We ran DFT (r2SCAN) on Ti₄Co₇Si₆ [Im3̄m] and found that its density is 6.25 g/cm^3, its energy above the lowest-energy combination of other phases is 20 meV atom⁻¹, its cohesive energy is 5.35 eV/atom and its DOS(EF) is 0.59 per eV per atom. When D019 Co₃Pt is calculated with DFT (r2SCAN), the density is 12.88 g/cm^3, the energy above the lowest-energy combination of other phases is -49 meV atom⁻¹, the cohesive energy is 5.08 eV/atom and the DOS(EF) is 0.49 per eV per atom. When ZnFe3N4 [P-43m] is calculated with DFT (r2SCAN), the density is 5.48 g/cm^3, the energy above the lowest-energy combination of other phases is 68 meV atom⁻¹, the cohesive energy is 4.38 eV/atom and the DOS(EF) is 0.34 per eV per atom. We ran DFT (r2SCAN) on ThOs2P2 [P3221] and found that its density is 12.42 g/cm^3, its energy above the lowest-energy combination of other phases is -36 meV atom⁻¹ and its cohesive energy is 6.71 eV/atom. We ran r²SCAN+rVV10 on Pb₂Ac₂O₇ [Fd3̄m] and found that its density is 9.32 g/cm^3, its energy above the lowest-energy combination of other phases is -129 meV atom⁻¹ and its cohesive energy is 5.44 eV/atom. When CaMg₂AsP [Pnma] is calculated with DFT (r2SCAN), the density is 2.83 g/cm^3, the energy above the lowest-energy combination of other phases is 150 meV atom⁻¹ and the cohesive energy is 3.35 eV/atom. When MoO₃ [P2₁2₁2₁] is calculated with DFT (r2SCAN), the density is 4.20 g/cm^3, the energy above the lowest-energy combination of other phases is 10 meV atom⁻¹ and the cohesive energy is 5.60 eV/atom. Experimentally, MoO3 (orthorhombic, Pnma) has a density of 4.692 g/cm³. Experimentally, MoO3 (rhombic, Pnma) has a cohesive energy of 5.5367 eV per atom (0 K). When K₂CeO₃ [C2/m] is calculated with DFT (r2SCAN), the density is 4.20 g/cm^3, the energy above the lowest-energy combination of other phases is -122 meV atom⁻¹ and the cohesive energy is 5.01 eV/atom. We ran DFT (r2SCAN) on Ca₃Ga₂Te₂O₁₂ [P1] and found that its density is 5.31 g/cm^3, its energy above the lowest-energy combination of other phases is 68 meV atom⁻¹ and its cohesive energy is 4.77 eV/atom. We ran r²SCAN+rVV10 on K4PbF6 [R-3c] and found that its density is 3.85 g/cm^3, its energy above the lowest-energy combination of other phases is 61 meV atom⁻¹ and its cohesive energy is 3.90 eV/atom. When ZnInAl₂AsSe₄ [P1] is calculated with r²SCAN+rVV10, the density is 4.65 g/cm^3, the energy above the lowest-energy combination of other phases is 29 meV atom⁻¹ and the cohesive energy is 3.66 eV/atom. When CaLuSi₂ [Pmmn] is calculated with DFT (r2SCAN), the density is 5.22 g/cm^3, the energy above the lowest-energy combination of other phases is 23 meV atom⁻¹, the cohesive energy is 4.64 eV/atom and the DOS(EF) is 0.36 per eV per atom. We ran DFT (r2SCAN) on Zr₃Co₅Si [P3̄m1] and found that its density is 7.94 g/cm^3, its energy above the lowest-energy combination of other phases is 56 meV atom⁻¹, its cohesive energy is 5.42 eV/atom and its DOS(EF) is 0.56 per eV per atom. When Ta₃WNi₂N [I4₁/amd] is calculated with DFT (r2SCAN), the density is 15.20 g/cm^3, the energy above the lowest-energy combination of other phases is 70 meV atom⁻¹, the cohesive energy is 7.11 eV/atom and the DOS(EF) is 0.23 per eV per atom. We ran DFT (r2SCAN) on EuCo₅ [P6/mmm] and found that its density is 8.68 g/cm^3, its cohesive energy is 4.26 eV/atom and its DOS(EF) is 0.877 per eV per atom. When AgFeCl₃ [R3̄] is calculated with DFT (r2SCAN), the density is 4.11 g/cm^3, the energy above the lowest-energy combination of other phases is 12 meV atom⁻¹ and the cohesive energy is 3.19 eV/atom. We ran r²SCAN+rVV10 on LiAg₇Hg₃Sn₄TcTe₈Se₈ [P1] and found that its density is 6.22 g/cm^3, its energy above the lowest-energy combination of other phases is 126 meV atom⁻¹ and its cohesive energy is 2.95 eV/atom. We ran DFT (r2SCAN) on NaScSi₂O₆ [C2/c] and found that its density is 3.21 g/cm^3, its energy above the lowest-energy combination of other phases is -32 meV atom⁻¹ and its cohesive energy is 6.31 eV/atom. We ran r²SCAN+rVV10 on Pb₇SnTe₈ [P1̄] and found that its density is 7.94 g/cm^3, its energy above the lowest-energy combination of other phases is 2 meV atom⁻¹ and its cohesive energy is 3.29 eV/atom. When Ga₂AlP₃ [Cc] is calculated with DFT (r2SCAN), the density is 3.52 g/cm^3, the energy above the lowest-energy combination of other phases is 3 meV atom⁻¹ and the cohesive energy is 3.83 eV/atom. We ran r²SCAN+U+rVV10 on CuS4O13 [P-1] and found that its density is 2.85 g/cm^3 and its energy above the lowest-energy combination of other phases is 6 meV atom⁻¹. We ran DFT (r2SCAN) on ScNi4Si [P63/mmc] and found that its density is 6.73 g/cm^3, its energy above the lowest-energy combination of other phases is 121 meV atom⁻¹, its cohesive energy is 5.01 eV/atom and its DOS(EF) is 0.81 per eV per atom. When K₂Sn₂W₃O₁₂ [I2₁3] is calculated with DFT (r2SCAN), the density is 4.62 g/cm^3, the energy above the lowest-energy combination of other phases is 54 meV atom⁻¹ and the cohesive energy is 5.62 eV/atom. When Sr4Ca6(O2)(PO4)6 [P3] is calculated with DFT (r2SCAN), the density is 3.57 g/cm^3, the energy above the lowest-energy combination of other phases is 17 meV atom⁻¹ and the cohesive energy is 5.79 eV/atom. When MoCrAl₃Si [Pc] is calculated with DFT (r2SCAN), the density is 4.91 g/cm^3, the energy above the lowest-energy combination of other phases is 88 meV atom⁻¹, the cohesive energy is 4.33 eV/atom and the DOS(EF) is 0.33 per eV per atom. When Ta₃SiP₃ [Imm2] (NM calculation) is calculated with DFT (r2SCAN), the density is 9.66 g/cm^3, the cohesive energy is 6.03 eV/atom and the DOS(EF) is 0.599 per eV per atom. When Ra2Hf6N9 [P-1] is calculated with DFT (r2SCAN), the density is 10.60 g/cm^3, the energy above the lowest-energy combination of other phases is -13 meV atom⁻¹, the cohesive energy is 6.65 eV/atom and the DOS(EF) is 0.21 per eV per atom. We ran DFT (r2SCAN) on Ta₂Si [I4/mcm] and found that its density is 13.48 g/cm^3, its energy above the lowest-energy combination of other phases is -4 meV atom⁻¹, its cohesive energy is 7.47 eV/atom and its DOS(EF) is 0.47 per eV per atom. When it is measured, the density is 13.54 g/cm³ (tetragonal, X-ray density). When Nb₅Pb₂Te₂ [I4/mmm] is calculated with r²SCAN+rVV10, the density is 8.93 g/cm^3, the energy above the lowest-energy combination of other phases is 37 meV atom⁻¹, the cohesive energy is 5.21 eV/atom and the DOS(EF) is 0.81 per eV per atom. We ran DFT (r2SCAN) on RbY(CN2)2 [Pbcn] and found that its density is 3.12 g/cm^3 and its cohesive energy is 5.78 eV/atom. When Hf₅Re₁₂Os₁₂ [I4̄3m] is calculated with DFT (r2SCAN), the density is 19.97 g/cm^3, the energy above the lowest-energy combination of other phases is 88 meV atom⁻¹, the cohesive energy is 7.82 eV/atom and the DOS(EF) is 0.75 per eV per atom. We ran DFT (r2SCAN) on YMg₅Ge [I4/mmm] and found that its density is 3.01 g/cm^3, its energy above the lowest-energy combination of other phases is 50 meV atom⁻¹, its cohesive energy is 2.64 eV/atom and its DOS(EF) is 0.51 per eV per atom.